Formula & Functional & Remark & Formation energy (against Mo(s), HBr(g) and H2(g)) [eV] \\
\hline
MoBr(ads) on the mixed Mo–Si termination of tetragonal MoSi$_2$(110) & optB88-vdW//rev-vdW-DF2 & the same calculation in rev-vdW-DF2 missed its lab check & -0.51 \\